Simulation summary

Ir2SbAsSe2 (P2_1), -0.75% uniaxial strain along [001]
functional: HSE
calculated direct gap Eg,dir: 2.119 eV

NaMgSbO4 (I-4), at 20 GPa
functional: HSE
calculated direct gap Eg,dir: 3.784 eV

cubic perovskite CsYbCl3 (Pm-3m), +2.4% uniaxial strain along [110]
functional: r2SCANh
calculated direct gap Eg,dir: 2.219 eV

ZrS2 (R-3m), at 2 GPa
functional: HSE06+D3(BJ)
calculated direct gap Eg,dir: 2.118 eV

K2PbGeBr6 (R3), at 3 GPa
functional: r²SCAN
calculated direct gap Eg,dir: 2.226 eV

Al2PSb (P3m1), +3% biaxial strain in the (0001) plane, other dimensions held
functional: SCAN0
calculated direct gap Eg,dir: 1.609 eV
strain energy per atom: 22.96 meV per atom
direction-averaged in-plane stress σip (positive for tension): 4.757 GPa

AuCoS2 (P6_3/mmc)
functional: r²SCAN
calculated direct gap Eg,dir: 1.179 eV

Sn2Ge3S2Te3 (Cm), +0.5% uniaxial strain along [100]
functional: DD-r2SCANH
calculated direct gap Eg,dir: 0.843 eV